The (100) surface of La2Rh2Pd (Immm) (4.6 Å film) was studied in vdW-DF2, where its work function Φ equals 3.52 eV.

Neutral tellurium on the cadmium site (Te(Cd)) (site 4 of 4) in monoclinic Zn4Cd4S7Te (Pm) (periodic cell with 32 atoms) was studied in r²SCAN, where its average nearest-neighbor outward relaxation at the defect site equals 0.162 Å and its largest host-atom relaxation distance equals 0.379 Å.

A (010)-oriented surface of orthorhombic Mo8W3Nb (Cmmm) (slab thickness = 4.7 Å) was studied in HSE06, where its density of electronic states g(E) within roughly 0.2 eV on either side of the Fermi level equals 1.059 states/eV per atom.

Within HSE06, a (010)-oriented surface of orthorhombic CrMo4W4 (Fmmm) (slab thickness = 9.3 Å) is found to have a computed bandgap of 0.00 eV.